Computed values

formula & symmetry & system & method & remark & result \\
\hline
PuIn2 & Cmmm, No. 65 & (100)-plane biaxial strain: +0.75% & PET-OMat-S (machine-learned potential) & not the ground state & energy relative to the unstrained structure 0.562 meV atom⁻¹; mean biaxial stress (tension positive) 0.478 GPa \\
ZrRh6Al & P4/mmm, No. 123 & (001)-plane biaxial strain: +2% & r2SCAN meta-GGA & doubtful & energy relative to the unstrained structure 9.591 meV atom⁻¹ \\
post-perovskite MgSiO3 & - & (001)-plane biaxial strain: -2% & PET-OMAD-S (machine-learned potential) & - & energy relative to the unstrained structure 10.72 meV atom⁻¹; mean biaxial stress (tension positive) -10.90 GPa \\
Pt2NiSi3 & R3m, No. 160 & (11-20)-plane biaxial strain: -1% & PET-MAD-S 1.6 (machine-learned potential) & - & energy relative to the unstrained structure 1.535 meV atom⁻¹; mean biaxial stress (tension positive) -1.628 GPa \\